Calculated properties

With EAM (force field), we obtain for a CoNi3Pd(11-20) slab (R3m) (7.6 Å film) a surface energy of 1.87 J/m².
With MACE-MPA-0 (machine-learned potential), we obtain for a CuSTeY(010) slab (P21/c) (11.0 Å film) a surface energy of 0.66 J/m².
Calculations on a Ni2Zr5(100) slab (C2/c) (7.6 Å film) with HSE06 hybrid DFT (remark: doubtful: it includes the strain energy of another functional's geometry) yield a surface energy of 1.90 J/m².
With BEEF-vdW, we obtain for a H4K2Mg(001) slab (I4/mmm) (13.4 Å film) a surface energy of 0.19 J/m².
Calculations on an ordered Ba0.25Ca0.75Se(110) slab (P4/mmm) (9.2 Å film) with rev-vdW-DF2 (remark: doubtful: it includes the strain energy of another functional's geometry) yield a surface energy of 0.43 J/m².
Calculations on the (110) surface of AgInSn3 (C2/m) (12.7 Å film) with r2SCAN+SOC (remark: doubtful: it includes the strain energy of another functional's geometry) yield a surface energy of 0.41 J/m².
With DFT (PBEsol), we obtain for a HLaS2(010) slab (P21/m) (13.2 Å film) a surface energy of 0.54 J/m².
With r2SCAN meta-GGA, we obtain for a Cu3Au-type Pt3Zr(111) slab (4.6 Å film) a surface energy of 1.86 J/m².
With DFT-LDA, we obtain for a Be2Hf(11-20) slab (P6/mmm) (11.3 Å film) (remark: doubtful: it includes the strain energy of another functional's geometry) a surface energy of 2.82 J/m².
Calculations on a NbNiRh(010) slab (Amm2) (3.6 Å film) with r2SCAN meta-GGA yield a surface energy of 2.54 J/m².
With MACE-MPA-0 (machine-learned potential), we obtain for a Mo4V3(100) slab (I4/mmm) (6.1 Å film) a surface energy of 3.28 J/m².
With SCAN+rVV10, we obtain for the (100) surface of MgCo2B2 (I4/mmm) (3.4 Å film) (remark: doubtful: it includes the strain energy of another functional's geometry) a surface energy of 2.77 J/m².